Simulation summary

Calculations on the reaction O-H* + (O)2Zr(NMe2)2* → (O)3Zr(NMe2)* + HNMe2 (later ligand exchange; following O-H* + Zr(NMe2)4 → O-Zr(NMe2)3* + HNMe2 and then O-H* + O-Zr(NMe2)3* → (O)2Zr(NMe2)2* + HNMe2; the grafted Zr is bonded to four O of the surface) on hydroxylated ZrO2 (monoclinic) (-111), 4.5 bridging OH/nm^2 (surface cell area 1.33 nm²) with r2SCAN+rVV10 (remark: may be largely strain) yield a length of the newly formed Zr-O bond in the product of 2.01 Å.